Calculated properties

We ran HSE06 on r2SCAN geometries on an In atom (bonded to 6 O; 2.99 Å from the defect) at interstitial H (charge +1; as a hydroxyl; nearest metals Zn at 2.3 Å, Zn at 2.4 Å, Zn at 2.5 Å, Zn at 2.6 Å and In at 2.8 Å) in amorphous In-Ga-Zn oxide (In:Ga:Zn = 1:3:6) (remark: such values missed their lab check, which had only other elements; a learned potential made the glass; includes a lasting rearrangement of the glass) and found that its quadrupole coupling C_Q of ¹¹⁵In is 195 MHz.